Calculated properties

Q: What does HSE06 + transition-state theory with a kT/h prefactor give for vacant O site near the junction of HfO2 with the (001) surface of Ge (1.2 Å into the amorphous HfO2 from interface 1, the upper (001) face of Ge against HfO2, total charge +1, reaction: H in the O vacancy → the vacancy + H on a nearby anion) (remark: one path at one site in one model; not checked against measurements)?
A: The log10(k_f/s⁻¹) with zero-point energy correction at 125 °C is 10.0 and the log10(k_f/s⁻¹) with zero-point energy correction at 400 °C is 11.4.

Q: What does RPBE + transition-state theory with a kT/h prefactor give for V_O near the SiO2/polar-face 4H-SiC interface (model 3) (0.6 Å into the amorphous SiO2 from interface 2, the C face, (000-1), of 4H-SiC against SiO2, total charge 0, reaction: Si-C + H2O → Si-OH + H-C) (remark: one path at one site in one model; the bonds that change differ from those named; may include a change elsewhere in the stack; not checked against measurements)?
A: The log10(k_f/s⁻¹) with zero-point energy correction at 125 °C is -24.8, the log10(k_f/s⁻¹) with zero-point energy correction at 400 °C is -9.2, the log10 k_−1 (k_−1 in s⁻¹, reverse step, ZPE-corrected) at 125 °C is -26.5 and the log10 k_−1 (k_−1 in s⁻¹, reverse step, ZPE-corrected) at 400 °C is -10.2.

Q: What does HSE06 + transition-state theory with a kT/h prefactor give for V_O near the interface of orthorhombic Hf0.5Zr0.5O2 with its (100) face on amorphous SiO2 (0.6 Å into the amorphous SiO2 from interface 1, total charge +2, reaction: H in the O vacancy + H on a nearby anion → the vacancy + H2) (remark: one path at one site in one model; more than one step, with one saddle converged; not checked against measurements)?
A: The log10(k_f/s⁻¹) with zero-point energy correction at 125 °C is -13.4 and the log10(k_f/s⁻¹) with zero-point energy correction at 400 °C is -2.4.